compound  symmetry  method  result
Ba<sub>2</sub>Pd<sub>6</sub>SnSi  C2/m  DFT (r2SCAN)  average volume of barium atoms by Bader partitioning 26.8 Å3; average volume of palladium atoms by Bader partitioning 22.5 Å3; average volume of tin atoms by Bader partitioning 23.5 Å3; average volume of silicon atoms by Bader partitioning 13.5 Å3
KNbH2Cl8  P-1  r2SCAN+rVV10  average volume of potassium atoms by Bader partitioning 21.2 Å3; average volume of niobium atoms by Bader partitioning 10.7 Å3; average volume of hydrogen atoms by Bader partitioning 3.8 Å3; average volume of chlorine atoms by Bader partitioning 30.8 Å3
ScZrCuZn  F-43m  DFT (r2SCAN)  average volume of scandium atoms by Bader partitioning 11.6 Å3; average volume of zirconium atoms by Bader partitioning 17.2 Å3; average volume of copper atoms by Bader partitioning 21.0 Å3; average volume of zinc atoms by Bader partitioning 21.4 Å3
CrMn<sub>3</sub>Ni<sub>12</sub>  P4/mmm  DFT (r2SCAN)  average volume of chromium atoms by Bader partitioning 9.7 Å3; average volume of manganese atoms by Bader partitioning 10.0 Å3; average volume of nickel atoms by Bader partitioning 11.5 Å3